When gaseous PtO(CH3)2(CO) is calculated with ωB97M-V//ωB97X-D3(BJ), the spin-state energy of the triplet with respect to the singlet is 42.8 kJ/mol.
When gaseous RhO(Me-amd)(CO)2 (Me-amd: N,N'-dimethylacetamidinate) is calculated with r²SCAN-D4//ωB97X-D3(BJ) (remark: a species has a lower, rearranged form), the spin-state energy of the triplet with respect to the singlet is 13.9 kJ/mol.
When gaseous RuO(OOH)F3 is calculated with r²SCAN-D4//ωB97X-D3(BJ), the spin-state energy of the triplet with respect to the singlet is 71.7 kJ/mol.
We ran ωB97M-V//ωB97X-D3(BJ) on gaseous Mo(N(CH3)2)3(CH3) (remark: a ground state's spin is unsure) and found that its spin-state energy of the triplet with respect to the singlet is 3.3 kJ/mol.